compound, space group, theory, bulk modulus [GPa], measured
monoclinic In2Cu2SeS3, C2, r2SCAN meta-GGA, 70, -
trigonal GaNiKF6, P312, r2SCAN+U, 43, -
orthorhombic AsHS2, Pna2_1, DFT (PBEsol), 14, -
orthorhombic Y5SbSe4, Immm, r2SCAN meta-GGA, 79, -
monoclinic Ge2SiSe6, C2/c, r2SCAN+rVV10, 23, -
HoScOs, Pnma, r2SCAN meta-GGA, 108, -
hexagonal AlV2B6, P6/mmm, r2SCAN meta-GGA, 249, -
hexagonal SrAlBO3F2, P-62c, r2SCAN meta-GGA, 89, -
Rb4HfO4, P21/c, r2SCAN meta-GGA, 33, -
cubic potassium tantalum oxide, -, r2SCAN meta-GGA, 209, bulk modulus 230 GPa
orthorhombic BiAlCdTe, Pca2_1, r2SCAN+rVV10, 43, -
Y3Cu5, Cmcm, r2SCAN meta-GGA, 77, -